{"formula": "AlCo", "sg": "Pm-3m", "case": "free-standing 0.8 nm thick (110) film, 4 atomic layers, with 8.9 F atoms/nm² adsorbed in an ordered layer on the top face, 300 K, current along [1-10]", "xc": "r²SCAN on rescaled PBEsol geometries", "remark": "not checked against measurements", "conductance per unit width in the ballistic limit (Fermi energy shifted by -0.2 eV) [G₀/nm]": 5.38, "conductance per unit width in the ballistic limit (Fermi energy shifted by -0.1 eV) [G₀/nm]": 5.46, "conductance per unit width in the ballistic limit (Fermi energy shifted by +0.1 eV) [G₀/nm]": 3.87, "conductance per unit width in the ballistic limit (Fermi energy shifted by +0.2 eV) [G₀/nm]": 3.14}